{"formula": "4H-CSi", "sg": "#186", "case": "point defect Cu(Si), 4H polytype, charge +1, spin 1, on the hexagonal site of Si, about C1 symmetry, nucleus: C with 3 Si at 1.87 Å and 1 Cu at 2.02 Å, with the most spin, mean of 2 alike", "xc": "PBEsol on HSE06 geometries", "A_iso(¹³C) [MHz]": 18.2, "b(¹³C) (where A∥ = a + 2b) [MHz]": 13.7, "spin density integrated over the atom's Voronoi cell [electrons]": 0.320}